Calculated properties

reaction cyclo[CCCCHCHCH]* → CCHCHCHCC* on Si/Ti-terminated C54-TiSi2(131) (axes a < b < c) by rev-vdW-DF2 -> C–C distance at the transition state (breaking bond) 1.99 angstrom, rigid-slab imaginary frequency at the first-order saddle point, given as a positive number 318 cm-1, net atomic Bader charges summed over the adsorbate in the transition state -3.22 e, zero-point energy correction to the forward activation energy -0.10 eV
cyclo[CCCH2CH2CH(O)CCHCH]_ad → CHCHCCH(O)CH2CH2CC_ad on the (100) surface of Ir by rev-vdW-DF2 -> C–C distance at the transition state (breaking bond) 1.94 angstrom, rigid-slab imaginary frequency at the first-order saddle point, given as a positive number 454 cm-1, net atomic Bader charges summed over the adsorbate in the transition state -1.04 e, zero-point energy correction to the forward activation energy -0.06 eV